DFT results

DFT (LDA) run on C16H4Br4N4 in P-1, +3.6% biaxial strain in the (100) plane finished: directional harmonic mean hole mass ⟨1/mh*⟩⁻¹ = 2.600 m₀
DFT (r2SCAN) run on MgSbF5 in Immm (remark: doubtful) finished: directional harmonic mean hole mass ⟨1/mh*⟩⁻¹ = 1.919 m₀
DFT-PBEsol run on Pb2STe in R3m finished: directional harmonic mean hole mass ⟨1/mh*⟩⁻¹ = 0.116 m₀
hybrid DFT (HSE06) run on SiO2 in Cc, +4.5% shear strain between [010] and [001] (remark: doubtful) finished: directional harmonic mean hole mass ⟨1/mh*⟩⁻¹ = 2.006 m₀
DFT (r2SCAN) run on calcium orthovanadate in C2 finished: directional harmonic mean hole mass ⟨1/mh*⟩⁻¹ = 2.322 m₀
rev-vdW-DF2 run on gold trichloride in P21/c, -0.5% biaxial strain in the (001) plane finished: directional harmonic mean hole mass ⟨1/mh*⟩⁻¹ = 1.774 m₀, total energy per atom referenced to zero strain = 0.155 meV atom⁻¹, avg. in-plane stress (+ = tension) = -0.075 GPa
DFT-PBEsol run on Si2CN4 in Aea2, +1% uniaxial strain along [010] (remark: doubtful) finished: directional harmonic mean hole mass ⟨1/mh*⟩⁻¹ = 2.103 m₀
DFT-PBEsol run on Sr2BiNbO6 in C2/m finished: directional harmonic mean hole mass ⟨1/mh*⟩⁻¹ = 0.457 m₀, polycrystalline shear modulus in the Voigt-Reuss-Hill approximation = 50.90 GPa, Hill-averaged Young's modulus = 135.6 GPa, Poisson's ratio νH in the Hill approximation = 0.332, aggregate compressional wave velocity VP = 5.577 km/s